DFT results

[r²SCAN+rVV10 on rescaled r²SCAN geometries] cubic AlOs [Pm3̄m, no. 221], interstitial I (Iᵢ), most stable site, I takes a site of Al and pushes that atom out, I next to 8 Os and 7 Al, host Al displaced off the lattice sites, I taken from HI with release of H2 (remark: not checked against measurements; the lowest interstitial has a host atom off its site, which may take a high barrier to reach; the small cell strains the interstitial, raising its energy): E_sol (no ZPE) = 10.26 eV, zero-point-corrected dissolution energy (zero-point term from r²SCAN) = 10.28 eV
[RPBE on r²SCAN geometries] Ti2CN [I41/amd], Ni on C's site, an ordered alloy (remark: not checked against measurements): solution energy of Ni relative to bulk Ni and diamond = 3.38 eV
[DFT (r2SCAN)] cubic AlNi [Pm3̄m, no. 221], substitutional Y on the Ni site (Y_Ni), rich limits set by the pure elements or spontaneous vacancies, ignoring other compounds (remark: not checked against measurements; may not be converged with the cell's size): dissolution energy of Y from bulk Y (Ni-rich) = 4.05 eV, dissolution energy of Y from bulk Y (Al-rich) = 2.99 eV
[RPBE on r²SCAN geometries] cubic NbC [Fm3̄m, no. 225], interstitial Ag (Agᵢ) (remark: not checked against measurements; the ideal crystal is unstable in this method; it pushes an atom of C off its site): dissolution energy of Ag, referenced to bulk Ag = 8.62 eV
[DFT (r2SCAN)] cubic Ni₃Si [Pm3̄m, no. 221], interstitial Na (Naᵢ) (remark: not checked against measurements; it pushes an atom of Ni off its site): dissolution energy of Na, referenced to bulk Na = 6.20 eV
[RPBE on r²SCAN geometries] hexagonal Pd₂Si [P6̄2m, no. 189], substitutional Zn on the Si site (Zn_Si), the lowest of the inequivalent sites (remark: not checked against measurements): defect formation energy of dissolved Zn, chemical potentials fixed by bulk Zn and bulk Si = 0.44 eV
[r²SCAN+rVV10 on rescaled r²SCAN geometries] tetragonal Al₃Ru₂ [I4/mmm, no. 139], V_Ru–P complex, P next to 4 Ru and 5 Al, one Al atom moved from its own site to a site of Ru, including the vacancy's formation, P taken from PH3 with release of H2, removed Ru referred to the pure element (remark: not checked against measurements): E_sol (no ZPE) = 0.67 eV, zero-point-corrected dissolution energy (zero-point term from r²SCAN) = 0.49 eV
[PBEsol on r²SCAN geometries] PtAl2 [Fm-3m], K on Pt's site, rich limits set by the pure elements or spontaneous vacancies, ignoring other compounds (remark: not checked against measurements): dissolution energy of K from bulk K (Pt-rich) = 5.52 eV, dissolution energy of K from bulk K (Al-rich) = 2.92 eV